Simulation summary

## Sr3AlSb3 (space group Cmce), interstitial Sb
r2SCAN+rVV10 with HSE06 band edges results
ZPL energy for electron capture by the 0 charge state: 0.53 eV
reorganization energy for electron capture by the q = 0 defect: 0.54 eV
average vibrational quantum for electron capture by a centre of charge 0: 12 meV
HR factor S, lower limit (e⁻ capture, charge state 0): 45.7
classical CC-diagram barrier to nonradiative electron trapping by a defect of charge 0: 0.00 eV

## Tb3WO6(BO3) (space group P63, #173), Ce_{Tb} defect, optimal growth conditions for forming the defect
r2SCAN with HSE06 band edges results
remark: further charges may be stable
charge-state +1 formation energy (E_F at the VB maximum): -2.96 eV
charge-state 0 formation energy (E_F at the VB maximum): 0.05 eV

## rutile MgF2 (space group P42/mnm), Li on Mg's site, in the growth that favours it most
r2SCAN with HSE06 band edges results
remark: further charges may be stable
E_form (E_F at midgap): -0.89 eV

## Ti5C4N (space group R-3m, #166), (10-11) face, top layer a half layer of N, then Ti
r²SCAN results
specific surface energy: 3.84 J m⁻²

## YAl (space group Cmcm, #63), vacancy-mediated aluminum self-diffusion, path: the easiest
r2SCAN on a learned potential's paths results
migration barrier: 0.51 eV

## zinc-blende BAs, cobalt interstitial migration, +1 charge state, unpaired electrons: 2
HSE06 results
remark: this method missed its lab check
migration energy E_m for 3D transport: 2.00 eV

## beta-Ga2O3 (space group C2/m), Hf on Ga's site next to Mg on Ga's site
HSE06 results
E_b (positive = bound) for Hf_{Ga}^{•} + Mg_{Ga}^{×} -> (Hf_{Ga}-Mg_{Ga})^{•}: 0.25 eV
E_b (positive = bound) for Hf_{Ga}^{•} + Mg_{Ga}′ -> (Hf_{Ga}-Mg_{Ga})^{×}: 0.56 eV

## AgCuAl2S4 (space group I-42m, #121), F_{S} defect, optimal growth conditions for forming the defect
r2SCAN with HSE06 band edges results
E_form (E_F at midgap): 2.05 eV